(100) tetragonal ordered Mg0.5Cd0.5Te surface (P-4m2, no. 115)
functional: band alignment in G0W0 (on r2SCAN's bands)
E_vac − E_VBM at the G0W0 level: 6.80 eV
electron affinity χ of the lowest-energy surface from G_0W_0: 3.95 eV

greenockite (cadmium sulfide), (10-10) slab
functional: band alignment in G0W0 (on r2SCAN's bands)
E_vac − E_VBM at the G0W0 level: 7.24 eV
electron affinity χ of the lowest-energy surface from G_0W_0: 4.76 eV
experiment: CdS (P63mc): ionisation energy = 7.21 eV, electron affinity = 4.5 eV

(001) α-sodium alanate surface
functional: band alignment in G0W0 (on r2SCAN's bands)
E_vac − E_VBM at the G0W0 level: 8.46 eV
electron affinity χ of the lowest-energy surface from G_0W_0: 1.01 eV

(001) pyroxene-type BiGaO3 surface
functional: band alignment in G0W0 (on r2SCAN's bands)
E_vac − E_VBM at the G0W0 level: 7.57 eV
G0W0 electron affinity: 4.10 eV

SbBO3 (C2/c), (111) surface
functional: band alignment in G0W0 (on r2SCAN's bands)
E_vac − E_VBM at the G0W0 level: 7.38 eV
electron affinity χ of the lowest-energy surface from G_0W_0: 1.63 eV

(100) rocksalt lead polonide surface
functional: band alignment in G0W0 (on r2SCAN's bands)
E_vac − E_VBM at the G0W0 level: 5.25 eV
G0W0 electron affinity: 4.52 eV
energy barrier for hole injection from silicon at the most stable face in one-shot GW: -0.69 eV
quasiparticle barrier height min(Φe, Φh) from Si at the G_0W_0 level: -0.69 eV
G0W0 electron injection barrier from Si at the most stable facet: 0.10 eV

(010) monoclinic Al2As3In surface (Cc, no. 9)
functional: band alignment in G0W0 (on r2SCAN's bands)
E_vac − E_VBM at the G0W0 level: 6.15 eV
electron affinity χ of the lowest-energy surface from G_0W_0: 3.89 eV

(110) gallium arsenide surface
functional: G0W0@r2SCAN, with the vacuum from r2SCAN
E_vac − E_VBM at the G0W0 level: 5.71 eV
G0W0 electron affinity: 4.28 eV
experiment: ionisation energy = 5.5 eV (zinc blende, single crystal, (110) face, cleaved in UHV), electron affinity = 4.07 eV (single crystal, (110) face, photoelectric threshold minus gap)

(100) CuAu-I ordered In0.5Ga0.5As surface (P-4m2, no. 115)
functional: band alignment in G0W0 (on r2SCAN's bands)
E_vac − E_VBM at the G0W0 level: 5.57 eV
G0W0 electron affinity: 4.87 eV

(110) cadmium silicon phosphide chalcopyrite surface, against: GaP
functional: band alignment in G0W0 (on r2SCAN's bands)
E_vac − E_VBM at the G0W0 level: 6.20 eV
G0W0 electron affinity: 4.11 eV
ΔEc relative to GaP (G0W0): -0.35 eV
G0W0 valence band offset (hole barrier) from GaP: 0.04 eV
G0W0 barrier min(Φe, Φh) for injection from GaP: -0.35 eV

(111) cubic rubidium aluminate surface (Fd-3m, no. 227)
functional: band alignment in G0W0 (on r2SCAN's bands)
remark: from the mean of two faces 0.8 eV apart; the crystal distorts in a learned potential
E_vac − E_VBM at the G0W0 level: 6.65 eV
G0W0 electron affinity: 0.03 eV

(110) tetragonal GaNaTe2 surface (I4/mcm, no. 140)
functional: band alignment in G0W0 (on r2SCAN's bands)
remark: about 1.6 eV more on a face of like energy
E_vac − E_VBM at the G0W0 level: 4.74 eV
G0W0 electron affinity: 3.49 eV
G0W0 driving force for oxygen evolution at pH 7: -0.51 eV

SnNbO4 (Cm), (010) surface, against: water
functional: G0W0@r2SCAN, with the vacuum from r2SCAN
E_vac − E_VBM at the G0W0 level: 6.78 eV
G0W0 electron affinity: 4.39 eV

(0001) trigonal GeInO3 surface (P-31m, no. 162)
functional: band alignment in G0W0 (on r2SCAN's bands)
remark: about 0.5 eV more on a face of like energy
E_vac − E_VBM at the G0W0 level: 7.71 eV
G0W0 electron affinity: 4.10 eV
G0W0 driving force for oxygen evolution at pH 7: 2.45 eV

MgTaO4 (P-1), (110) surface
functional: band alignment in G0W0 (on r2SCAN's bands)
E_vac − E_VBM at the G0W0 level: 8.01 eV
G0W0 electron affinity: 2.41 eV

(20-1) monoclinic bismuth tungstate surface (C2/m, no. 12)
functional: band alignment in G0W0 (on r2SCAN's bands)
E_vac − E_VBM at the G0W0 level: 7.73 eV
G0W0 electron affinity: 4.46 eV
hole barrier height Φh from GaAs (G0W0, most stable facet): 2.00 eV
G0W0 barrier min(Φe, Φh) for injection from GaAs: -0.29 eV
conduction-band discontinuity ΔEC with respect to GaAs (one-shot GW, lowest-energy surface): -0.29 eV

SbTeS2 (P1), (011) surface, atoms: as cut
functional: band alignment in G0W0 (on r2SCAN's bands)
E_vac − E_VBM at the G0W0 level: 6.32 eV
G0W0 electron affinity: 5.09 eV

(010) monoclinic ClMgO2Sb surface (P2_1/m, no. 11), atoms: as cut
functional: band alignment in G0W0 (on r2SCAN's bands)
E_vac − E_VBM at the G0W0 level: 6.66 eV
G0W0 electron affinity: 1.49 eV

Sb3AsS6 (Pmc21), (100) surface
functional: band alignment in G0W0 (on r2SCAN's bands)
E_vac − E_VBM at the G0W0 level: 6.14 eV
G0W0 electron affinity: 4.65 eV

(0001) hexagonal lithium borocarbide surface (P6_3/mmc, no. 194)
functional: band alignment in G0W0 (on r2SCAN's bands)
E_vac − E_VBM at the G0W0 level: 2.31 eV
G0W0 electron affinity: 0.63 eV

(110) tetragonal BeCdS2 surface (I-42d, no. 122)
functional: band alignment in G0W0 (on r2SCAN's bands)
E_vac − E_VBM at the G0W0 level: 7.42 eV
electron affinity χ of the lowest-energy surface from G_0W_0: 3.43 eV

(010) monoclinic ZnC4N2H14Br4 surface (P2_1/c, no. 14)
functional: band alignment in G0W0 (on r2SCAN's bands)
remark: the crystal distorts in a learned potential
E_vac − E_VBM at the G0W0 level: 8.33 eV
electron affinity χ of the lowest-energy surface from G_0W_0: 2.90 eV

MgAs4 (P41212), (103) surface
functional: band alignment in G0W0 (on r2SCAN's bands)
remark: about 0.5 eV less on a face of like energy
E_vac − E_VBM at the G0W0 level: 5.81 eV
electron affinity χ of the lowest-energy surface from G_0W_0: 4.23 eV

(10-10) hexagonal Al4C4Si surface
functional: band alignment in G0W0 (on r2SCAN's bands)
E_vac − E_VBM at the G0W0 level: 5.47 eV
electron affinity χ of the lowest-energy surface from G_0W_0: 3.27 eV